crystal & space group & system & functional & remark & result \\
\hline
polar orthorhombic zirconia & - & Hf incorporated on the Zr sublattice (HfZr) & HSE06 & the carriers may be the host's own; a charge may not be stable & maximum stable charge state, q$_{max}$ 2 e \\
amorphous oxide with a metal composition of In:Ga:Zn = 2:1:3 & - & O atom (bonded to 1 In and 3 Zn; 3.20 Å from the defect) at an O vacancy (charge 0; the missing O was bonded to 1 In and 2 Zn; nearest metals In at 1.2 Å, Zn at 2.3 Å, Zn at 2.4 Å, In at 3.0 Å and Zn at 3.1 Å) & r²SCAN & such values missed their lab check; a learned potential made the glass; includes a lasting rearrangement of the glass & ¹⁷O C_Q -1.48 MHz; electric-field-gradient (EFG) asymmetry η 0.72 \\
adsorbed CH$_{3}$C(CH$_{3}$)O on Si-terminated C54-TiSi$_{2}$(111) & - & - & rev-vdW-DF2 & - & ΔE$_{ZPE}$ upon adsorption 0.05 eV; total net Bader charge summed over the adsorbate atoms -1.32 e; work function shift on adsorption at 1 adsorbate per 1.36 nm² -0.36 eV; upper end of the adsorbate's harmonic vibrational spectrum 3010 cm⁻¹ \\
aqueous complex formation ([Cd(H$_{2}$O)$_{7}$]^2+ + C$_{6}$H$_{5}$N$_{3}$ = [Cd(C$_{6}$H$_{5}$N$_{3}$)(H$_{2}$O)$_{5}$]^2+ + 2 H$_{2}$O) & - & ligand, in any protonation state: benzotriazole & r2SCAN-D4/SMD//B3LYP-D4 with no outer waters & the same calculation in ωB97M-V/SMD missed its lab check; the method's mean absolute error on like measurements is 8.8 log units & log K for binding at 25 °C 0.1 \\
an isolated pair of neutral P and Pb atoms & - & lowest electronic state found, relative to the separate atoms & scalar-relativistic Hartree-Fock & not checked against measurements; lacks spin-orbit coupling, which matters here & two-body interaction energy at 1 Å separation 150.0 eV; two-body interaction energy at 1.1 Å separation 98.11 eV; two-body interaction energy at 1.2 Å separation 65.43 eV; two-body interaction energy at 1.3 Å separation 44.02 eV; two-body interaction energy at 1.4 Å separation 29.55 eV; two-body interaction energy at 1.5 Å separation 19.61 eV \\
an O vacancy in amorphous In-Ga oxide (In:Ga = 1:1) & - & 180-atom sample no. 1, Fermi level at the conduction band minimum, against ½O2 & HSE06 & a learned potential made the glass; not checked against measurements & E$_{f}$ at the most stable site (q = 0) 2.24 eV \\
two-atom system of uncharged Sb and Tl in free space & - & lowest-lying state found, central collision (b = 0), energy in the centre-of-mass frame & scalar-relativistic ωB97M-V & not checked against measurements; lacks spin-orbit coupling, which matters here & apsis of the collision at 1 eV 2.194 Å; apsis of the collision at 3 eV 2.046 Å; apsis of the collision at 10 eV 1.813 Å; apsis of the collision at 30 eV 1.566 Å; apsis of the collision at 100 eV 1.286 Å \\
Ga$_{2}$O$_{3}$ in the amorphous phase & - & Ga atom (neighbours O at 1.84, 1.89 and 1.90 Å; H at 1.56 Å; nearest metal Ga at 3.03 Å; 1.56 Å from the defect) at an O vacancy holding one H (charge +1; as H on metal; the missing O was bonded to 3 Ga; nearest metals Ga at 1.9 Å, Ga at 2.2 Å, Ga at 2.3 Å, Ga at 3.3 Å and Ga at 3.7 Å) & r2SCAN ΔSCF & not checked against measurements; a learned potential made the glass; without the cell's charged background, about 0.2 eV higher per unit of positive charge & core-electron binding energy shift ΔCEBE of Ga 2p from the Ga mean in the defect-free film 0.28 eV \\
Hf$_{0.5}$Zr$_{0.5}$O$_{2}$ in the polar orthorhombic Pca2_1 phase & - & (001)-oriented film, ε = -3% (biaxial), one Hf$_{16}$Zr$_{16}$O$_{64}$ special quasirandom structure, monodomain, x1 along the long cell axis, x3 along P referenced to fluorite & LDA & not checked against measurements & stiffness coefficient C11 503 GPa; stiffness coefficient C22 410 GPa; stiffness coefficient C33 442 GPa; stiffness coefficient C23 170 GPa; stiffness coefficient C13 168 GPa; stiffness coefficient C12 240 GPa \\
dissociation of adsorbed AlHI$_{2}$ into adsorbed AlHI and I on the Al/Rh-terminated RhAl(110) surface & - & - & harmonic transition-state theory on optB88-vdW//rev-vdW-DF2 & the same calculation in rev-vdW-DF2 missed its lab check on barriers & log10 of the reaction probability per incident gas molecule at 300 °C 0.0 \\
Rh adatom on free-standing 1L 1H-TaS$_{2}$ with one top-face S atom exchanged for O & - & binding site reached from above the sheet & rev-vdW-DF2 & - & Rh Bader charge 0.08 e; local magnetic moment on the Rh atom from Hirshfeld partitioning 0.00 μ_B; total magnetic moment 0 μ_B; closest Rh–O distance 2.11 Å; closest Rh–S distance 2.25 Å; closest Rh–Ta distance 2.69 Å \\
Ge-H hydrolysis of Ge(GeH$_{3}$)(OH)$_{2}$-H by H2O (Ge cluster model, aqueous) & - & 3 additional explicit water molecules, pure water, associative mechanism & ωB97M-V/SMD//B3LYP-D4 & this method missed its lab check; the change with temperature is unreliable; ωB97M-V's barriers for Ge and SiGe are far above those from measured etch rates & Gibbs free energy of activation ΔG‡ at 80 °C for the greatest climb from the reactants or any previously reached minimum 157.8 kJ/mol; log10 of the pseudo-first-order Eyring rate constant per bond in s⁻¹ at 80 °C in pure water -10.5; Gibbs free energy of activation ΔG‡ at 160 °C for the greatest climb from the reactants or any previously reached minimum 171.9 kJ/mol; log10 of the pseudo-first-order Eyring rate constant per bond in s⁻¹ at 160 °C in pure water -7.8 \\
α-cristobalite SiO2(101) with 4.9 single silanols per nm² & - & band of the Si-O stretch of OH bonded to Mo and Si (mixed with the motion of the slab's own bonds; one mode per cell) at the reacting site after the step Mo(CO)6 → Mo(CO)5* + CO, 1.6 nm² cell & rev-vdW-DF2 & such values missed their lab check in r2SCAN+rVV10; the product may have lower forms & vibrational frequency in the harmonic approximation 856 cm⁻¹ \\
O at the Σ9 (221)[1-10] symmetric tilt grain boundary in fcc Ir & - & one solute atom per 0.89 nm² & RPBE & only its sign in r2SCAN was checked against measurements & effect of solute on work of separation, per solute atom, Rice-Wang (positive = cohesion-enhancing, negative = embrittling), ground-state solute site on either fracture surface -3.47 eV \\
a-Al$_{2}$O$_{3}$ with an OH site density of 7.2 sites/nm² & - & reaction C4H7O2* + H* → nPrCOOH at a full inhibitor layer of butanoic acid (bound by nPrCOOH + OH* → C4H7O2* + H2O; 4.5 per nm²), 1.11 nm² surface unit cell & transition-state theory on optB88-vdW//r2SCAN+rVV10 & r2SCAN+rVV10 missed its lab check on layers' densities and losses; one patch of a glass that a learned potential made; other bonds change too; the loss may only thin the layer; the slab has a lower form & log10 of the net rate per site in s⁻¹ at 150 °C, for this reaction in the absence of competing ones -11.1; log10 of the net rate per site in s⁻¹ at 250 °C, for this reaction in the absence of competing ones -5.3; log10 of the net rate per site in s⁻¹ at 350 °C, for this reaction in the absence of competing ones -1.3; log10 of the net rate per site in s⁻¹ at 450 °C, for this reaction in the absence of competing ones 1.5 \\
aqueous [Co(N$_{2}$H$_{4}$)(H$_{2}$O)$_{5}$]²⁺ ion & - & octahedral, quartet, ligand bound by 1 amine N; ligand, in any protonation state: hydrazine & B3LYP-D4/C-PCM with no outer waters & - & O–H bond length for the most positively charged H 0.971 Å; vibrational zero-point energy 470.7 kJ/mol; co-ordination number of the cobalt centre 6 \\
gaseous ZrHF⁻ & - & doublet, anion of: fluorohydridozirconium & ωB97X-D3(BJ) & - & harmonic vibrational wavenumber (mode 1 of 3, in increasing order) 277 cm⁻¹; harmonic vibrational wavenumber (mode 2 of 3, in increasing order) 577 cm⁻¹; harmonic vibrational wavenumber (mode 3 of 3, in increasing order) 1423 cm⁻¹ \\
adsorbate-free Rh (111) facet & - & Si atom (in CH3Cl2Si; bonded to C and 2 Cl, and to Rh of the surface) of reacted SiMeCl3 (split into CH3Cl2Si (on Rh) and Cl (on Rh)), adsorbate coverage of 1.01 per nm² & PBEsol ΔSCF on r2SCAN+rVV10 geometries & its lab check passed, but had no case like this; other products may be lower & BE(Si 2p3/2) relative to the Fermi edge with single-line experimental calibration 100.87 eV \\
Heusler LiAg$_{2}$In & - & - & PBEsol & not checked against measurements & product of bulk resistivity and electron mean free path, ρ₀λ, for constant mean free path 9.33 ×10⁻¹⁶ Ω m² \\
trigonal Ni$_{2}$Al$_{3}$ & P$\bar{3}$m1, trigonal & bound C–vacancy pair, with the vacancy on the Al site,, lowest-energy Al site, C coordinated by 4 Ni and 1 Al & r²SCAN & - & nearest C–Ni separation 1.97 Å; nearest C–Al separation 2.56 Å; C–vacancy distance (vacancy on the nearest ideal Al site) 0.41 Å \\
the gas-phase reaction AlMe2(OiPr) → AlHMe2 + Me2CO & - & - & transition-state theory on CCSD(T)//PBE0-D3(BJ) & not checked against measurements; the saddle lies below the separated products & log10 of the high-pressure-limit unimolecular rate constant k∞ in s⁻¹ at 200 °C -3.1; log10 of the high-pressure-limit unimolecular rate constant k∞ in s⁻¹ at 300 °C -0.2; log10 of the high-pressure-limit unimolecular rate constant k∞ in s⁻¹ at 400 °C 1.9 \\
Al(CH3)2Cl adsorbed on Al/Ni-terminated NiAl(110) precovered with 8.5 CO per nm² & - & 0.94 nm² cell & r2SCAN+rVV10//rev-vdW-DF2 & the same calculation in rev-vdW-DF2 missed its lab check on clean surfaces & adsorption energy, with more negative values meaning stronger binding -0.67 eV \\
F adatom on Cl-terminated Ge(100)-(2×1) (one Cl per dimer atom) & - & 0.78 adsorbates per nm² & r2SCAN+rVV10 & not checked against measurements; a bond of the surface opens & E$_{ad}$ (negative values indicate attraction to the surface) -3.31 eV; adsorption energy with respect to 1/2 F$_{2}$(g) -2.45 eV \\
amorphous oxide with a metal composition of In:Ga:Zn = 1:3:6 & - & Zn atom (bonded to 5 O; to 4 O without the defect; 3.70 Å from the defect) at an O vacancy (charge 0; the missing O was bonded to 1 Ga and 3 Zn; nearest metals Ga at 1.6 Å, Zn at 1.6 Å, Zn at 1.9 Å, Zn at 2.5 Å and Zn at 3.3 Å) & r²SCAN & not checked against measurements; a learned potential made the glass; with the core hole its sign may differ & Zn 1s binding energy shift in the initial-state approximation, relative to the Zn mean in the pristine film -0.28 eV; Zn 1s BE shift (initial state only, same atom, defective minus pristine) -0.03 eV \\